{"compound": "wurtzite GaN", "system": "manganese–fluorine defect pair (Mn_Ga–F_N), spin state with total moment 4 μB for defect charge +2 and 5 μB for defect charge +1", "method": "HSE06", "remark": "from an extrapolated curve; such barriers missed their lab check, and real ones can be far lower", "height of the crossing point above the initial-state minimum in the configuration coordinate diagram, electron capture at q = +2 [eV]": 0.93}
{"compound": "3C-CSi", "system": "substitutional iron on the silicon site, spin state with total moment 3 μB for defect charge +1 and 4 μB for defect charge 0", "method": "r2SCAN", "remark": "a lower electronic state was found; from an extrapolated curve; such barriers missed their lab check, and real ones can be far lower", "height of the crossing point above the initial-state minimum in the configuration coordinate diagram, electron capture at q = +1 [eV]": 0.62, "classical hole-capture energy barrier from the crossing of the configuration-coordinate curves, initial charge 0 [eV]": 0.08}